{"compound": "TaN", "space_group": "P63/mmc", "method": "DFT (r2SCAN)", "calculated density [g cm⁻³]": 15.28, "energy above the convex hull of competing phases [meV atom⁻¹]": 112, "cohesive energy per atom [eV atom⁻¹]": 7.62, "N(EF) [per eV per atom]": 0.14, "measured": "TaN (hexagonal, P-62m): density = 14.36 g/cm³ (theoretical density), cohesive energy = 7.8 eV per atom (atomization enthalpy at 298 K, thermochemical cycle)"}
{"compound": "Bi12SiO20", "space_group": "I23, #197", "method": "DFT (r2SCAN)", "calculated density [g cm⁻³]": 9.08, "energy above the convex hull of competing phases [meV atom⁻¹]": -13, "cohesive energy per atom [eV atom⁻¹]": 4.16, "measured": "density = 9.2 g/cm³ (sillenite)"}
{"compound": "Ca3GaO", "space_group": "Pm-3m", "method": "DFT (PBEsol)", "calculated density [g cm⁻³]": 3.22, "energy above the convex hull of competing phases [meV atom⁻¹]": 14, "N(EF) [per eV per atom]": 0.81}
{"compound": "ZnFe7Si4O16", "space_group": "P2_1/c, #14", "method": "r2SCAN+U", "calculated density [g cm⁻³]": 4.44, "energy above the convex hull of competing phases [meV atom⁻¹]": 7}
{"compound": "CsNbWO5F2", "space_group": "Pmn21", "method": "r2SCAN+rVV10", "calculated density [g cm⁻³]": 5.61, "energy above the convex hull of competing phases [meV atom⁻¹]": 16, "cohesive energy per atom [eV atom⁻¹]": 6.03}
{"compound": "BaMg2Sb2", "space_group": "P-3m1", "method": "r2SCAN+rVV10", "calculated density [g cm⁻³]": 4.44, "energy above the convex hull of competing phases [meV atom⁻¹]": -112, "cohesive energy per atom [eV atom⁻¹]": 3.24, "measured": "density = 4.47 g/cm³ (Al2CaSi2 type, X-ray density)"}
{"compound": "WMn4Ge4", "space_group": "I4/m, #87", "method": "DFT (r2SCAN)", "calculated density [g cm⁻³]": 7.84, "energy above the convex hull of competing phases [meV atom⁻¹]": 192, "cohesive energy per atom [eV atom⁻¹]": 3.99, "N(EF) [per eV per atom]": 0.64}
{"compound": "Ca3Zr4O4", "space_group": "P-3m1", "method": "DFT (r2SCAN)", "calculated density [g cm⁻³]": 5.14, "energy above the convex hull of competing phases [meV atom⁻¹]": 70, "cohesive energy per atom [eV atom⁻¹]": 5.91, "N(EF) [per eV per atom]": 0.33}
{"compound": "VW4Bi", "space_group": "P4/nmm, #129", "method": "DFT (r2SCAN)", "calculated density [g cm⁻³]": 15.23, "energy above the convex hull of competing phases [meV atom⁻¹]": 98, "cohesive energy per atom [eV atom⁻¹]": 6.44, "N(EF) [per eV per atom]": 0.41}
{"compound": "Ti10O9", "space_group": "C2/m, #12", "method": "DFT (r2SCAN)", "calculated density [g cm⁻³]": 5.17, "energy above the convex hull of competing phases [meV atom⁻¹]": 96, "cohesive energy per atom [eV atom⁻¹]": 6.39, "N(EF) [per eV per atom]": 0.33}
{"compound": "Cs2Hg3C22", "space_group": "P2/m, #10", "method": "DFT (r2SCAN)", "calculated density [g cm⁻³]": 4.91, "energy above the convex hull of competing phases [meV atom⁻¹]": 26, "cohesive energy per atom [eV atom⁻¹]": 6.35, "N(EF) [per eV per atom]": 0.19}
{"compound": "Ru32Cu8C", "space_group": "P-3m1, #164", "system": "spin-paired calculation", "method": "DFT (r2SCAN)", "calculated density [g cm⁻³]": 11.64, "cohesive energy per atom [eV atom⁻¹]": 5.76, "N(EF) [per eV per atom]": 0.742}
{"compound": "Be8Se9", "space_group": "C2, #5", "method": "r2SCAN+rVV10", "calculated density [g cm⁻³]": 4.32, "energy above the convex hull of competing phases [meV atom⁻¹]": 57, "cohesive energy per atom [eV atom⁻¹]": 4.09}
{"compound": "Ti7CdC6H2", "space_group": "R-3m", "method": "DFT (LDA)", "calculated density [g cm⁻³]": 5.47, "energy above the convex hull of competing phases [meV atom⁻¹]": 59, "N(EF) [per eV per atom]": 0.22}
{"compound": "Sc4HfSiO4(AsO4)4", "space_group": "I4_1/a, #88", "method": "DFT (r2SCAN)", "calculated density [g cm⁻³]": 4.89, "energy above the convex hull of competing phases [meV atom⁻¹]": 13, "cohesive energy per atom [eV atom⁻¹]": 5.84}
{"compound": "N-apatite Dy5Si3O12N", "method": "DFT (PBEsol)", "calculated density [g cm⁻³]": 7.11, "energy above the convex hull of competing phases [meV atom⁻¹]": 77}
{"compound": "LaIr2Al9", "space_group": "P6/mmm, #191", "method": "DFT (r2SCAN)", "calculated density [g cm⁻³]": 5.66, "energy above the convex hull of competing phases [meV atom⁻¹]": 70, "cohesive energy per atom [eV atom⁻¹]": 4.80, "N(EF) [per eV per atom]": 0.23}
{"compound": "Sr18Co12O35", "space_group": "P1, #1", "method": "r2SCAN+U", "calculated density [g cm⁻³]": 5.23, "energy above the convex hull of competing phases [meV atom⁻¹]": 18}
{"compound": "Li7AgCo8C32O32", "space_group": "Cm", "method": "DFT (r2SCAN)", "calculated density [g cm⁻³]": 1.90, "energy above the convex hull of competing phases [meV atom⁻¹]": 342, "cohesive energy per atom [eV atom⁻¹]": 5.64}
{"compound": "BeHf4Zr2Cl12", "space_group": "P-1, #2", "method": "r2SCAN+rVV10", "calculated density [g cm⁻³]": 5.12, "energy above the convex hull of competing phases [meV atom⁻¹]": -32, "cohesive energy per atom [eV atom⁻¹]": 4.95}
{"compound": "Cs8HfMo6O24", "space_group": "C2/m, #12", "method": "DFT (r2SCAN)", "calculated density [g cm⁻³]": 4.57, "energy above the convex hull of competing phases [meV atom⁻¹]": -9, "cohesive energy per atom [eV atom⁻¹]": 5.31}
{"compound": "Bi2OF4", "space_group": "C2/c, #15", "method": "r2SCAN+rVV10", "calculated density [g cm⁻³]": 8.85, "energy above the convex hull of competing phases [meV atom⁻¹]": -4, "cohesive energy per atom [eV atom⁻¹]": 4.04}
{"compound": "CsBa2Ta3O10", "space_group": "P4/mmm", "method": "DFT (r2SCAN)", "calculated density [g cm⁻³]": 7.38, "energy above the convex hull of competing phases [meV atom⁻¹]": -4, "cohesive energy per atom [eV atom⁻¹]": 6.74}
{"compound": "Sn9Te10", "space_group": "P4/mmm, #123", "method": "r2SCAN+rVV10", "calculated density [g cm⁻³]": 6.37, "cohesive energy per atom [eV atom⁻¹]": 3.18, "N(EF) [per eV per atom]": 0.489}